When IrV6Ge (Pm-3) is calculated with DFT-PBEsol, the average DOS within approximately ±0.2 eV of the Fermi level is 1.058 states/eV per atom, the VRH shear modulus G is 108.3 GPa, the polycrystalline Young's modulus (Hill) is 280.2 GPa, the elastic stiffness coefficient c11 is 397.3 GPa, the elastic stiffness coefficient c12 is 140.5 GPa and the elastic stiffness coefficient c44 is 96.67 GPa.

When In2Cu2Au2PtPd (C222) is calculated with GAM, the volume per atom is 17.1 Å^3/atom.

When TaZrC (P3m1) is calculated with PET-OMAD-S (machine-learned potential), the lowest zone-center optical phonon frequency (negative if imaginary) is 151.5 cm-1.

We ran DFT-PBEsol on CuFeHf2 (Fm-3m) and found that its bulk modulus B0 is 160 GPa.